First-principles data

1. (001)-oriented polar orthorhombic Hf₀.₅Zr₀.₅O₂ (space group Pca2_1) between short-circuited titanium-terminated TiN(111) electrodes, 8 cation planes thick, ordered alloy, rock-salt TiN strained to fit the film, single domain, polarization counted from cubic fluorite, with Sn in place of all the outermost cations at its top interface, polarized away from the top interface: spin-polarized r2SCAN+rVV10 on geometries relaxed without spin (remark: the same calculation in HSE06 missed its lab check; an interface reacted; the film became distorted at an interface) Schottky barrier for electrons ΦBn (P away from the contact) 2.59 eV, electron barrier height for polarization directed toward the interface 0.64 eV, hole Schottky barrier height with polarization pointing away from the interface 1.99 eV, hole SBH at the interface on the head side of the polarization vector 3.95 eV
2. a shorted capacitor of polar (Pca21) Hf0.5Zr0.5O2 (111) between Pt(111) electrodes, 6 cation planes thick, ordered alloy, fcc Pt strained to fit the film, abrupt single-domain model, polarization counted from cubic fluorite, with W in place of all the outermost cations and 1 O added for each outermost cation at its top interface, polarized away from the top interface: PBEsol on r2SCAN+rVV10 geometries (remark: the same calculation in HSE06 missed its lab check; an electrode reconstructed; sensitive to spin; the film became distorted at an interface) Schottky barrier for electrons ΦBn (P away from the contact) 1.96 eV, electron barrier height for polarization directed toward the interface 2.07 eV, hole Schottky barrier height with polarization pointing away from the interface 2.05 eV, hole SBH at the interface on the head side of the polarization vector 1.94 eV
3. short-circuited Mo(110)/wurtzite Al₀.₆₇Sc₀.₃₃N(0001)/Mo(110) capacitor, 8 cation planes thick, ordered alloy with zigzag chains of the rarer cation, bcc Mo strained to fit the film, abrupt single-domain model, with 1 N removed and 1 O added for each outermost cation at its top interface, polarized away from the top interface: TASK on r2SCAN+rVV10 geometries (remark: the same calculation in HSE06 missed its lab check) Schottky barrier for electrons ΦBn (P away from the contact) 1.28 eV, electron barrier height for polarization directed toward the interface 1.82 eV, hole Schottky barrier height with polarization pointing away from the interface 2.77 eV, hole SBH at the interface on the head side of the polarization vector 2.23 eV